First-principles data

formula & space group & system & functional & remark & energy of substitution [eV] \\
\hline
ordered InAs0.4Sb0.6 & Cm & substitutional silicon on the antimony site (site 2 of 3), 1 of 9 replaced & PET-MAD-S 1.6 (machine-learned potential) & - & 1.08 \\
ZrTiCu & P4/nmm & substitutional silver on the titanium site, 1 of 8 replaced & DFT-HSE06 & - & 1.58 \\
Ni9Zn2Sb & P4/mmm & substitutional lead on the antimony site, 1 of 4 replaced & optPBE-vdW & doubtful: it includes the strain energy of another functional's geometry & 1.20 \\
ordered Mg0.25Cd0.75S & P-4m2 & substitutional chlorine on the sulfur site (next to 2 Cd and 2 Mg), 1 of 16 replaced & MACE-MPA-0 (machine-learned potential) & - & -0.11 \\
ordered In0.4Ga0.6As0.8Sb0.2 & F222 & substitutional magnesium on the indium site, 1 of 6 replaced & PET-OMAD-S (machine-learned potential) & - & -0.31 \\
Y2Co2Zn & P4/mbm & substitutional aluminum on the zinc site, 1 of 6 replaced & DFT-HSE06 & doubtful: it relaxed to a cell whose proportions differ from the given one's by over 8% & -11.05 \\
Ti3GaC & R-3m & substitutional aluminum on the gallium site, 1 of 7 replaced & r2SCAN+SOC & doubtful: it includes the strain energy of another functional's geometry & 0.19 \\
TaNbSi & Fmmm & Zr substituting for Ta, 1 in 12 & DFT-HSE06 & - & -0.08 \\
Sc6ZnTe2 & P-62m & substitutional yttrium on the scandium site (12-fold site), 1 of 18 replaced & r2SCAN+SOC & doubtful: it includes the strain energy of another functional's geometry & 0.32 \\
ordered Hf0.25Zr0.75Bi & Pmmn & substitutional magnesium on the bismuth site (site 1 of 3), 1 of 16 replaced & DFT-r2SCAN & - & 1.08 \\
RuAl2 & I4/mmm & substitutional mercury on the aluminum site, 1 of 18 replaced & DFT-PBEsol & doubtful & 2.13 \\
GeSe2 & C2/m & substitutional chlorine on the selenium site, 1 of 24 replaced & DFT (LDA) & doubtful: it includes the strain energy of another functional's geometry & -0.16 \\
Ti3ZnCN & P-3m1 & substitutional silicon on the carbon site, 1 of 8 replaced & DFT-PBEsol & - & 3.59 \\
La3SnO & R-3m & Cl substituting for O, 1 in 7 & TM & doubtful: it includes the strain energy of another functional's geometry & 3.90 \\
Ba2BiTaO6 & C2/m & substitutional lithium on the bismuth site, 1 of 4 replaced & DFT-PBEsol & - & -0.03 \\
Ca2PdAl3 & P6_3/mmc & substitutional strontium on the calcium site, 1 of 12 replaced & r2SCAN+rVV10 & - & 0.50 \\
SnGeTe2 & Pm & In substituting for Ge (site 2 of 2), 1 in 8 & PET-OMat-S (machine-learned potential) & - & -0.44 \\
TiRuIrSn & I-4m2 & substitutional zinc on the tin site, 1 of 8 replaced & SevenNet-l3i5 (machine-learned potential) & - & -0.64 \\
Sr2CaCu2 & P4/mbm & La substituting for Ca, 1 in 6 & WC & doubtful: it includes the strain energy of another functional's geometry & 0.39 \\
ordered Cd0.2Zn0.8S0.4Se0.6 & Imm2 & substitutional fluorine on the sulfur site (next to 4 Zn), 1 of 6 replaced & DFT-r2SCAN & - & 0.14 \\
ZnAl2O4 spinel & Fd-3m & substitutional lead on the zinc site, 1 of 4 replaced & SevenNet-l3i5 (machine-learned potential) & - & 3.56 \\
Fe7GaN2 & Fm-3m & O substituting for N, 1 in 8 & DFT-r2SCAN & doubtful: it includes the strain energy of another functional's geometry & -1.02 \\
TiMo2Al8 & Cm & substitutional zirconium on the titanium site, 1 of 5 replaced & TM & doubtful: it includes the strain energy of another functional's geometry & 0.15 \\
La3In5 & Cmcm & substitutional germanium on the indium site (site 3 of 3), 1 of 20 replaced & r2SCAN+SOC & doubtful: it includes the strain energy of another functional's geometry & -0.36 \\